Simulation summary

compound; system; theory; remark; vertical level above valence band of 4H-SiC (charge +2 to +1) [eV]; relaxation energy after the vertical transition (charge +2 to +1) [eV]; vertical level above valence band of 4H-SiC (charge +1 to +2) [eV]; relaxation energy after the vertical transition (charge +1 to +2) [eV]; mass-weighted displacement ΔQ between the charge states (+2/+1) [amu^½ Å]
interstitial C near the interface of SiO2 on the polar faces of 4H-SiC; 6.8 Å into the 4H-SiC from interface 1, the Si face, (0001), of 4H-SiC against SiO2, bonded to 1 C + 2 Si at charge +2, bonded to 1 C + 3 Si at charge -2; HSE06 hybrid DFT; "one site in one model; a lower state of another sort isn't counted; this method missed its lab check"; 1.55; 0.59; 0.40; 0.56; 1.4